Calculated properties

Within r²SCAN+rVV10, Ca2ZnBi2 (Ibam) is found to have a mean net atomic charge of Ca from Bader analysis of 1.40 e, a mean net atomic charge of Zn from Bader analysis of 0.01 e and a mean net atomic charge of Bi from Bader analysis of -1.41 e.
Within r2SCAN, beta-cadmium(II) oxalate is found to have a mean net atomic charge of Cd from Bader analysis of 1.43 e, a mean net atomic charge of C from Bader analysis of 1.77 e and a mean net atomic charge of O from Bader analysis of -1.24 e.